Simulation summary

We ran PBE+D3(BJ) on trigonal Al3PAs2 in P3m1 and found that its heat of formation is -0.46 eV/atom.
We ran WC on tetragonal CoNi3Si8 in P4/mmm (remark: doubtful: it includes the strain energy of another functional's geometry) and found that its heat of formation is -0.47 eV/atom.
When YBi2O4Br in P4/mmm is calculated with SCAN (remark: doubtful: it includes the strain energy of another functional's geometry), the heat of formation is -2.16 eV/atom.
When NbReS2Se2 in P-6m2 is calculated with LDA (remark: doubtful: it includes the strain energy of another functional's geometry), the heat of formation is -0.65 eV/atom.
We ran PBE on monoclinic Nb2O5 in P2/m (remark: doubtful: it includes the strain energy of another functional's geometry) and found that its heat of formation is -2.67 eV/atom. In the lab, Nb2O5 (P2/m) shows a formation enthalpy of -1899.5 kJ/mol (α, 298 K).
We ran LDA on trigonal Hf2PtS2Se4 in P3m1 (remark: doubtful: it includes the strain energy of another functional's geometry) and found that its heat of formation is -1.13 eV/atom.
We ran r²SCAN on monoclinic Ti2IrNiSi2 in P2_1/m and found that its heat of formation is -0.95 eV/atom.
We ran PET-OMat-S (machine-learned potential) on trigonal GeTiCSn in P3m1 and found that its heat of formation is 0.44 eV/atom.
When orthorhombic HfZrNbN3 in Imm2 is calculated with PET-MAD-S 1.6 (machine-learned potential), the heat of formation is -1.69 eV/atom.
We ran rev-vdW-DF2 on orthorhombic Sc2B3N5 in Fmm2 and found that its heat of formation is -1.13 eV/atom.
When rhombohedral ordered Hf0.5Zr0.5S2 in R-3m is calculated with PBE (remark: doubtful: it includes the strain energy of another functional's geometry), the heat of formation is -1.36 eV/atom.
We ran LDA on ZrTi4N5 in R-3m and found that its heat of formation is -2.16 eV/atom.
We ran SevenNet-0 (machine-learned potential) on monoclinic ordered Hf0.4Zr0.6O2 in C2/m and found that its heat of formation is -3.39 eV/atom.
When hexagonal Ir2Cu3Al3 in P-6m2 is calculated with SevenNet-l3i5 (machine-learned potential), the heat of formation is -0.37 eV/atom.
We ran MACE-MPA-0+D3(BJ) (machine-learned potential) on tetragonal Rb3NbSe4 in I-42m and found that its heat of formation is -0.96 eV/atom.
When hexagonal TiSnS4 in P-6m2 is calculated with optB88-vdW, the heat of formation is -0.78 eV/atom.